PBE+D3(BJ) predicts that rhombohedral BiSbS$_3$ in R3m ([1-100] axis strained uniaxially by -1.5%) has an average transverse strain of 0.493 %.
DFT-PBEsol gives Rh5B4 in P63/mmc (-1% uniaxial strain along [11-20]) an average transverse strain of 0.425 %.
PBE+D3(BJ) gives hexagonal PbSi$_4$C$_7$ in P-6 ([1-100] axis strained uniaxially by +0.75%) an average transverse strain of -0.167 %.
r2SCAN+D3(BJ) predicts that tetragonal ordered Mg$_{0.5}$Zn$_{0.5}$Cl$_2$ in P-4m2 ([110] axis strained uniaxially by -2%) has an average transverse strain of 0.902 %.
DFT-PBEsol predicts that antiferrodistortive SrTiO$_3$ ([001] axis strained uniaxially by +1%) has an average transverse strain of -0.288 %.
DFT-PBE gives hexagonal HfMoN$_2$ in P-6 ([0001] axis strained uniaxially by +1%) an average transverse strain of -0.198 %.
DFT-PBEsol predicts that SnSi4Ge5 in I-4m2 (+2% uniaxial strain along [001]) has an average transverse strain of -0.540 %.
DFT-PBEsol gives GeSi7C7Sn in P3m1 (-0.5% uniaxial strain along [0001]) an average transverse strain of 0.093 %.
r2SCAN+D3(BJ) predicts that trigonal MoSeS in P-3m1 ([11-20] axis strained uniaxially by -0.5%) has an average transverse strain of 0.093 %.
DFT-PBE predicts that Sr2ZrRuO6 in I4/m (-2% uniaxial strain along [001]) has an average transverse strain of 0.551 %.
DFT-PBEsol gives rhombohedral ordered KO$_3$Br$_{0.5}$Cl$_{0.5}$ in R3m ([1-100] axis strained uniaxially by +2.4%) an average transverse strain of -0.834 %.
DFT-PBEsol gives LaYAl2O6 in I-42m (+1% uniaxial strain along [001]) an average transverse strain of -0.304 %.
DFT-PBE predicts that tetragonal Cr$_5$B$_3$ in I4/mcm ([001] axis strained uniaxially by -1.2%) has an average transverse strain of 0.298 %.
PBE+D3(BJ) predicts that trigonal ordered TaW$_{0.5}$Mo$_{0.5}$Se$_4$ in P3m1 ([11-20] axis strained uniaxially by -1.5%) has an average transverse strain of 0.256 %.
DFT-PBE predicts that trigonal ordered W$_{0.5}$Mo$_{0.5}$Al$_5$ in P312 ([11-20] axis strained uniaxially by -0.5%) has an average transverse strain of 0.092 %.
DFT-PBEsol gives tetragonal ordered Ba$_{0.5}$Sr$_{0.5}$TiO$_3$ in P4/mmm ([001] axis strained uniaxially by -1.5%) an average transverse strain of 0.380 %.